Simulation summary

| formula | symmetry | system | method | remark | energy of formation [eV] |
|---|---|---|---|---|---|
| KMnCl3 | P-1 | neutral Mn vacancy, 30-atom cell, from the pure elements | LDA | doubtful: it includes the strain energy of another functional's geometry | 2.0 |
| cubic Cu1 Pd7 | #225 | neutral Cu vacancy (V_Cu), Pd-rich case, periodic cell with 32 atoms | TM | doubtful: it includes the strain energy of another functional's geometry | 1.5 |
| monoclinic Al2 In1 Sb3 | #6 | neutral In vacancy (V_In) (site 2 of 2), relative to the pure elements, supercell of 24 atoms | SCAN | doubtful: it includes the strain energy of another functional's geometry | 2.7 |
| Pd1 Te8 Ti1 Zr2 | - | neutral Ti antisite on the Zr site (Ti_Zr) (site 2 of 2) in a sheet, relative to the pure elements, supercell of 36 atoms | SevenNet-0 (machine-learned potential) | - | 0.5 |
| trigonal ordered Ta₁.₇₅Nb₀.₂₅N | #156 | neutral Ta vacancy (V_Ta) (site 1 of 7), relative to the pure elements, supercell of 48 atoms | MACE-MPA-0 (machine-learned potential) | - | 2.8 |
| MgCdZn4S6 | P3m1 | neutral H interstitial, 36-atom cell, from the pure elements | r2SCAN | - | 2.4 |
| Si2GeSn | P-3m1 | neutral Si vacancy (next to 3 Ge and 1 Si), 32-atom cell, from the pure elements | r2SCAN | - | 2.6 |
| triclinic Al1 In4 P2 Sb3 | #1 | neutral Sb vacancy (V_Sb) (site 3 of 3), relative to the pure elements, supercell of 30 atoms | PBEsol | doubtful | 2.0 |
| CaMg2Pd9 | P4/mmm | neutral Ca-on-Pd antisite (site 2 of 4), 24-atom cell, from the pure elements | PBEsol | - | -0.5 |
| rhombohedral Mg1 Sc3 Se8 Y3 | #166 | neutral Sc vacancy (V_Sc), relative to the pure elements, supercell of 30 atoms | r2SCAN | - | 1.4 |
| La5Ga4Al | P4/mmm | neutral Al vacancy, 40-atom cell, from the pure elements | r2SCAN | - | 1.0 |
| monoclinic Au1 S2 Sc4 Se1 | #10 | neutral Sc vacancy (V_Sc) (next to 1 Au, 3 S and 2 Se), relative to the pure elements, supercell of 32 atoms | PET-MAD-S 1.6 (machine-learned potential) | - | 1.7 |
| Ca2MgPt4Al3 | P-4m2 | neutral Pt vacancy (site 3 of 3), 40-atom cell, from the pure elements | r2SCAN+SOC | doubtful: it includes the strain energy of another functional's geometry | 2.8 |
| Hf5ZrC3N3 | Amm2 | neutral C vacancy (next to 6 Hf), 24-atom cell, from the pure elements | PET-OMat-S (machine-learned potential) | - | 2.0 |
| Al2O3 | Cm | neutral Al vacancy, 30-atom cell, O-rich | LDA | doubtful: it includes the strain energy of another functional's geometry | 5.5 |
| tetragonal F13 K1 Sb4 | #82 | neutral Sb vacancy (V_Sb), relative to the pure elements, supercell of 36 atoms | LDA | doubtful: it includes the strain energy of another functional's geometry | 5.0 |